[r²SCAN] TiVSb (P6₃/mmc), non-spin-polarized: heat of formation = -0.14 eV atom⁻¹
[r²SCAN] LiCrHfSe₄ (P2/m): heat of formation = -1.30 eV atom⁻¹
[r²SCAN+rVV10] KTlPb₂S₃ (P2₁/m): heat of formation = -0.76 eV atom⁻¹
[r²SCAN+rVV10] La₃O₂NBr₂ (P3m1): heat of formation = -2.77 eV atom⁻¹
[r²SCAN] Ba2CaUO6 (Fm-3m): heat of formation = -3.37 eV atom⁻¹ [expt.: Ba2CaUO6 (perovskite type): formation enthalpy = -3295.8 kJ/mol, or -3.4159 eV/atom (298.15 K, solution calorimetry)]
[r²SCAN+rVV10] K2SnI6 (Fm-3m): heat of formation = -0.94 eV atom⁻¹
[r²SCAN+U] Ba₂FeGeO₆ (R3̄m): heat of formation = -2.37 eV atom⁻¹
[r²SCAN+U] Cr₂OsO₆ (P4₂/mnm): heat of formation = -1.86 eV atom⁻¹
[r²SCAN] MgNiCo3O8 (R-3m): heat of formation = -1.41 eV atom⁻¹
[r²SCAN] Li₂BaSr(PO₄)₂ (P3̄): heat of formation = -2.93 eV atom⁻¹
[GGA-PBE] LaNi₂Si (R3̄m): heat of formation = -0.66 eV atom⁻¹
[GGA-PBE] L12 Pt₃Zn (Pm3̄m): heat of formation = -0.32 eV atom⁻¹
[r²SCAN] AlMoO₄ (P1̄): heat of formation = -2.57 eV atom⁻¹
[r²SCAN] La₂Co₃Si₅ (Ibam), non-spin-polarized: heat of formation = -0.61 eV atom⁻¹
[GGA-PBE] AgBa₂ReO₆ (Fm3̄m): heat of formation = -1.97 eV atom⁻¹
[rev-vdW-DF2] Mg₂ZrBr₆ (P3m1): heat of formation = -1.46 eV atom⁻¹